{"compound": "SiSn", "space_group": "P3m1", "method": "PET-OMat-S (machine-learned potential)", "volume [Å³/atom]": 27.9}
{"compound": "BaPb2As2O8", "space_group": "P1, no. 1", "system": "-2% biaxial strain in the (010) plane", "method": "PBEsol", "volume [Å³/atom]": 15.0}
{"compound": "ordered Cd0.5Zn0.5Se", "space_group": "P6_3mc, no. 186", "system": "+3% biaxial strain in the (0001) plane", "method": "PET-OMat-S (machine-learned potential)", "volume [Å³/atom]": 27.8}
{"compound": "Ti3TaCo12", "space_group": "R-3m", "method": "SevenNet-0 (machine-learned potential)", "volume [Å³/atom]": 11.8}
{"compound": "ReSSe", "space_group": "P-6m2", "method": "PBE+D3(BJ)", "volume [Å³/atom]": 17.9}
{"compound": "Al3NP2", "space_group": "P3m1, no. 156", "method": "PBEsol", "volume [Å³/atom]": 16.8}
{"compound": "ordered InGa0.5Al0.5O3", "space_group": "Cm, no. 8", "system": "+1% biaxial strain in the (001) plane", "method": "PBEsol", "volume [Å³/atom]": 11.8}
{"compound": "CoCuAl2", "space_group": "P4/mmm, no. 123", "method": "PET-OMat-S (machine-learned potential)", "volume [Å³/atom]": 12.4}